When the O atom (of those within 4 Å) whose 1s level changes most at an O vacancy (charge 0) in non-crystalline In–Ga–Zn oxide with [In]:[Ga]:[Zn] = 1:1:4 is calculated with LAK with a full core hole on r2SCAN geometries (remark: such values missed their lab check; a learned potential made the glass; some sites may ionize in a larger cell; some sites include a lasting rearrangement of the glass), the centroid of the O K-edge absorption (over 528 to 548 eV, with 1 eV broadening, calibrated to ZnO's measured peak, mean over the 5 sites where it's bonded to 1 Ga and 3 Zn) is 538.52 eV, the centroid of the O K-edge absorption (over 528 to 548 eV, with 1 eV broadening, calibrated to ZnO's measured peak, mean over the 3 sites where it's bonded to 2 In and 2 Zn) is 538.46 eV, the centroid of the O K-edge absorption (over 528 to 548 eV, with 1 eV broadening, calibrated to ZnO's measured peak, mean over the 3 sites where it's bonded to 1 In, 1 Ga and 2 Zn) is 538.67 eV, the centroid of the O K-edge absorption (over 528 to 548 eV, with 1 eV broadening, calibrated to ZnO's measured peak, mean over the 5 sites where it's bonded to 4 Zn) is 538.42 eV, the shift of the onset of the O K-edge absorption (relative to the same atom without the defect, mean over 25 sites) is -0.23 eV and the shift of the onset of the O K-edge absorption (relative to the same atom without the defect, lowest of 25 sites) is -0.71 eV.